First-principles data

| formula | space group | theory | remark | ΔH_mix relative to Mg4SSeTe2 (Pm) and Zn4SSeTe2 (Pm) [meV/atom] |
|---|---|---|---|---|
| Mg2Zn2SSeTe2 | Pm | RPBE | doubtful: it includes the strain energy of another functional's geometry | 21.73 |